1. Al6CuAg in P4/mmm, tetragonal: PET-MAD-S 1.6 (machine-learned potential) volume 15.3 Å³ per atom
2. CuPd7 in Fm-3m, cubic: GGA-PBEsol lowest optical phonon at the zone centre (negative if imaginary) 98.35 cm⁻¹